DFT results

Calculations on C30H28CuN8O6S2 in P-1 with r²SCAN+rVV10 yield an elastic modulus c44 of 3.0 GPa, an elastic modulus c55 of 6.5 GPa, an elastic modulus c66 of 7.7 GPa, an elastic modulus c14 of -0.1 GPa, an elastic modulus c15 of -0.3 GPa and an elastic modulus c16 of 5.8 GPa.